Computed values

r²SCAN, for the best-conducting or the mean polarisation predicts that Mn4FeGe3 (P-31m) (remark: above a zero of ε1 at 0.65 eV that is too damped to count) has an energy of the lowest plasmon for the best-conducting or the mean polarisation of 18.60 eV. r²SCAN, for the best-conducting or the mean polarisation gives Zr5Cu6 (Cmmm) (remark: above a zero of ε1 at 0.67 eV that is too damped to count) an energy of the lowest plasmon for the best-conducting or the mean polarisation of 14.66 eV. r²SCAN+rVV10, for the best-conducting or the mean polarisation gives CaAu (Cmcm) (remark: above a zero of ε1 at 2.39 eV that is too damped to count) an energy of the lowest plasmon for the best-conducting or the mean polarisation of 8.22 eV. r²SCAN, for the best-conducting or the mean polarisation predicts that InMn2Ti3 (P4/mmm) (remark: above a zero of ε1 at 0.42 eV that is too damped to count) has an energy of the lowest plasmon for the best-conducting or the mean polarisation of 14.69 eV.